[PBEsol+D3(BJ)] ordered In0.2Ga0.8As0.4Sb0.6 (No. 44), ε_biax = +1% in the (001) plane: calculated band gap = 0.00 eV
[DD-r2SCANH] Zn3BiI3 (No. 6): calculated band gap = 1.52 eV
[LDA] Mo2RhNi (Pmmm): calculated band gap = 0.00 eV
[DD-r2SCANH] Cs2ScAlTe4 (No. 5), ε_biax = +2% in the (001) plane: calculated band gap = 3.66 eV
[HSE06] ScPtLi2 (No. 123), 10 GPa: calculated band gap = 0.00 eV
[rev-vdW-DF2] CdHfZn4 (P6/mmm): calculated band gap = 0.00 eV
[r²SCAN] TiCo2In (Fm-3m), on the lattice of HfCo2In (remark: doubtful): calculated band gap = 0.00 eV
[HSE06] HfTaNbMo3 (Cmm2), on the lattice of TiTaNbMo3: calculated band gap = 0.00 eV
[HSE06] Ra2SrBr6 (P-62m), on the lattice of Ba2SrBr6: calculated band gap = 4.81 eV
[CAM-B3LYP] mercury sulfide (HgS) (No. 186), using the HgSe cell parameters: calculated band gap = 2.55 eV [measured: unstrained HgS (P3121): band gap 2.1 eV (red form)]
[AM05] Ni2CuGa (No. 123): calculated band gap = 0.00 eV
[optB86b-vdW] Ag2Al (No. 65): calculated band gap = 0.00 eV